Computed values

According to GGA-PBEsol, Ca3Zn4P4 (space group Immm) has a crystal density of 4.196 g/cc, an average nearest-neighbor distance of 2.559 angstrom, a unit-cell parameter a of 3.863 angstrom, a unit cell dimension b of 7.979 angstrom, a lattice constant c of 12.98 angstrom and an average first-shell bond length around the P site of 2.649 angstrom.
According to r²SCAN+D3(BJ), trigonal Sc$_5$SbSe$_2$Te$_7$ (space group P3m1, trigonal) has a crystal density of 5.360 g/cc, an average nearest-neighbor distance of 2.844 angstrom, a unit-cell parameter a of 4.073 angstrom, a lattice constant c of 30.14 angstrom and a mean distance between the scandium site and the 6 closest atoms of 2.880 angstrom.
According to GGA-PBE, rhombohedral In$_3$ScO$_6$ (space group R3, rhombohedral) has a crystal density of 6.242 g/cc, an average nearest-neighbor distance of 2.124 angstrom, a unit-cell parameter a of 5.518 angstrom, a lattice constant c of 14.69 angstrom and a mean distance between the scandium site and the 6 closest atoms of 2.148 angstrom.
According to r²SCAN, rhombohedral MgSnAs$_2$ (space group R3m, rhombohedral) has a crystal density of 4.389 g/cc, an average nearest-neighbor distance of 2.582 angstrom, a unit-cell parameter a of 4.285 angstrom, a lattice constant c of 20.91 angstrom and a mean distance between the arsenic site and the 4 closest atoms of 2.630 angstrom.